Simulation summary

DFT (r2SCAN) gives a defect pair of a Sc-on-Hf substitution and a C-on-O substitution (ScHf–CO) in monoclinic HfO2 (energetically preferred configuration in each charge state) (remark: not checked against measurements) a relaxation volume (charge +2, Fermi level at the valence band top) of -2.9 Å³ and a relaxation volume (charge +2, Fermi level at the conduction band bottom) of -1.1 Å³. DFT (r2SCAN) predicts that a defect pair of a Zn-on-Sn substitution and a N-on-O substitution (ZnSn–NO) in rutile SnO2 (energetically preferred configuration in each charge state) (remark: not checked against measurements) has a relaxation volume (charge 0) of 2.9 Å³. DFT (r2SCAN) gives a defect pair of a P-on-Si substitution and a C-on-N substitution (PSi–CN) in sinoite (Si2N2O) (energetically preferred configuration in each charge state) (remark: the pair may not be bound; not checked against measurements) a relaxation volume (charge -2, Fermi level at the valence band top) of 16.5 Å³, a relaxation volume (charge -2, Fermi level at the conduction band bottom) of -4.8 Å³, a slope of the formation energy with tensile biaxial strain in the (001) plane (charge -2, Fermi level at the valence band top) of -275 meV/% and a slope of the formation energy with tensile strain under uniaxial stress along [100] (charge -2, Fermi level at the valence band top) of -76 meV/%. DD-r2SCAN gives a defect pair of a Cl-on-C substitution and a Be-on-Si substitution (ClC–BeSi) in 4H-SiC in P6_3mc (energetically preferred configuration in each charge state) (remark: not checked against measurements) a relaxation volume (charge 0) of 8.2 Å³, a slope of the formation energy with tensile biaxial strain in the (001) plane (charge 0) of -228 meV/%, a slope of the formation energy with tensile strain under uniaxial stress along [100] (charge 0, minimum over orientations) of -100 meV/% and a slope of the formation energy with tensile strain under uniaxial stress along [100] (charge 0, maximum over orientations) of -76 meV/%.